DFT results

formula, system, method, remark, intrinsic-atomic-orbital (IAO) charge of C (ground state) [e]
SiO2/4H-SiC (polar faces), C atom (bonded to 1 C at 1.25 Å and 2 Si at 1.88 to 1.90 Å; bonded to the added C; 6.1 Å into the 4H-SiC from the interface at the C face (000-1) of 4H-SiC) at interstitial C (charge +2; 5.3 Å into the 4H-SiC from the interface at the C face (000-1) of 4H-SiC) in a stack, DFT-HSE06, one small model of the interface, -0.30